First-principles data

* MnCu2Cl5 (No. 8): r2SCAN+U+rVV10 magnetic moment 0.0 Bohr magnetons per atom
* ZnV4 (No. 139): r²SCAN largest local spin moment inside an integration sphere 1.43 Bohr magnetons